{"formula": "methylated a-SiO2 (SiOCH model) with 2.8 Si-CH3 and 1.4 OH per nm²", "case": "inhibitor layer of butyl(dimethylamino)dimethylsilane (bound by SiMe2(nBu)(NMe2) + H* → SiC6H15* + C2H7N), 1.45 nm² supercell", "xc": "optB88-vdW//r2SCAN+rVV10", "remark": "r2SCAN+rVV10 missed its lab check on layers' densities and losses; another form might fill its gaps; one patch of a glass that a learned potential made; the slab may have a lower form", "coverage at saturation, defined by site exhaustion or by further molecules gaining over 0.5 eV less than the first [molecules per nm²]": 0.7}
{"formula": "columnar-ordered In-substituted wurtzite AlN (In on 8.33% of cation sites, filled columns parallel to the c axis)", "case": "relaxed lattice, Al44In4N48 simulation cell", "xc": "r2SCAN+rVV10", "average Bader charge of Al [e]": 2.50, "average Bader charge of In [e]": 1.56, "average Bader charge of N [e]": -2.42}
{"formula": "electron-impact ion-pair formation from gas-phase GaCl3(C2H4) giving GaCl2(C2H4)⁺ and Cl⁻", "xc": "ωB97M-V//ωB97X-D3(BJ)", "remark": "not checked against measurements", "reaction threshold energy from thermochemistry at 0 K [eV]": 7.65}
{"formula": "Si(110) covered by nitrided SiO2", "case": "Si dangling bond (backed by three Si, a centre of the Pb family) near the interface, 1.0 Å deep in Si, measured from interface 2", "xc": "HSE06", "remark": "one site in one model; this method missed its lab check", "a_iso (29Si, atom with the most spin, q = 0) [MHz]": -252.5}